First-principles data

CuRhAg4 (I422, #97), constrained to the Mg4RhCu lattice; HSE06; DOS within ~0.2 eV of EF 0.273 states/eV per atom
AlInMgO4 (R3m, #160); r2SCAN; effective mass of electrons 0.33 m₀